Simulation summary

PBEsol run on RbCO3 [R-3c], -1.2% biaxial strain parallel to (11-20) finished: frequency of the lowest Γ-point optical mode (negative values denote imaginary frequencies) = 32.53 1/cm
HSE06 run on SrMgZn4 [P6/mmm] finished: frequency of the lowest Γ-point optical mode (negative values denote imaginary frequencies) = 72.89 1/cm
optB88-vdW run on AgZnGaS3 [Cm] finished: frequency of the lowest Γ-point optical mode (negative values denote imaginary frequencies) = 42.11 1/cm
SOGGA run on MgZrGa2 [P4/mmm] finished: frequency of the lowest Γ-point optical mode (negative values denote imaginary frequencies) = 133.7 1/cm
HSE06 run on AgCuGa2O4 [P-6m2], pressure: 1.5 GPa finished: frequency of the lowest Γ-point optical mode (negative values denote imaginary frequencies) = 41.74 1/cm
r2SCAN run on Rb2KTlI4 [P2/m] finished: frequency of the lowest Γ-point optical mode (negative values denote imaginary frequencies) = 23.43 1/cm, mean clamped-ion dielectric constant = 3.126, zero-frequency electronic refractive index (directional average) = 1.768
PBEsol run on Au5AgSi [P4/mmm] finished: frequency of the lowest Γ-point optical mode (negative values denote imaginary frequencies) = 58.19 1/cm, phonon-limited basal-plane resistivity at 300 K = 8.843 micro-ohm cm, phonon contribution to the c-axis resistivity at 300 K = 8.413 micro-ohm cm, electron-phonon coupling constant λ = 0.378, electron MFP at 300 K = 12.67 nm
PET-MAD-S 1.6 (machine-learned potential) run on Ga2Al4P3N3 [P3m1] finished: frequency of the lowest Γ-point optical mode (negative values denote imaginary frequencies) = 62.49 1/cm
HSE06 run on BaLaS2F [P4/nmm], +0.5% biaxial strain in the (100) plane finished: frequency of the lowest Γ-point optical mode (negative values denote imaginary frequencies) = 14.59 1/cm
r2SCAN run on ordered Mg0.25Cd0.5Zn0.25Se [Pm], pressure: 2 GPa finished: frequency of the lowest Γ-point optical mode (negative values denote imaginary frequencies) = 29.29 1/cm, mean clamped-ion dielectric constant = 5.705, zero-frequency electronic refractive index (directional average) = 2.388
PBEsol run on ZrPd3Au2 [Cmmm], -1% biaxial strain parallel to (001) finished: frequency of the lowest Γ-point optical mode (negative values denote imaginary frequencies) = 87.20 1/cm
PET-OMat-S (machine-learned potential) run on BaSnV2O8 [P-3m1] finished: frequency of the lowest Γ-point optical mode (negative values denote imaginary frequencies) = -31.87 1/cm
r2SCAN run on chalcopyrite CuGaS2, ε_biax = +1.5% in the (001) plane, all other strains zero finished: frequency of the lowest Γ-point optical mode (negative values denote imaginary frequencies) = 82.35 1/cm
HSE06 run on Heusler HfPd2Sn [Fm-3m] finished: frequency of the lowest Γ-point optical mode (negative values denote imaginary frequencies) = 93.84 1/cm
PBEsol run on TiGe2 [I4/mmm] finished: frequency of the lowest Γ-point optical mode (negative values denote imaginary frequencies) = 138.8 1/cm
PBEsol run on MgHg2Te3 [Imm2] finished: frequency of the lowest Γ-point optical mode (negative values denote imaginary frequencies) = 22.93 1/cm
PBEsol run on MoPt2 [I4/mmm], on the lattice of TaPt2 finished: frequency of the lowest Γ-point optical mode (negative values denote imaginary frequencies) = 58.93 1/cm
HSE06 run on Y2NiZnC [P4/mmm] finished: frequency of the lowest Γ-point optical mode (negative values denote imaginary frequencies) = 67.82 1/cm
EAM (force field) run on cubic Laves phase TiCo2 finished: frequency of the lowest Γ-point optical mode (negative values denote imaginary frequencies) = 64.55 1/cm
PET-OMat-S+D3(BJ) (machine-learned potential) run on NaCaCoH6 [F-43m] finished: frequency of the lowest Γ-point optical mode (negative values denote imaginary frequencies) = 182.8 1/cm
PBEsol run on YScSn2 [Amm2] finished: frequency of the lowest Γ-point optical mode (negative values denote imaginary frequencies) = 71.58 1/cm
PET-OMat-S (machine-learned potential) run on NbV2 [Fd-3m] finished: frequency of the lowest Γ-point optical mode (negative values denote imaginary frequencies) = 192.4 1/cm
PET-OMat-S (machine-learned potential) run on VCo3Se4 [P-43m] finished: frequency of the lowest Γ-point optical mode (negative values denote imaginary frequencies) = 58.97 1/cm
r2SCAN run on Sr4ZrPb3O12 [P-1], +0.8% biaxial strain parallel to (010) finished: frequency of the lowest Γ-point optical mode (negative values denote imaginary frequencies) = 73.52 1/cm, mean clamped-ion dielectric constant = 5.106, zero-frequency electronic refractive index (directional average) = 2.260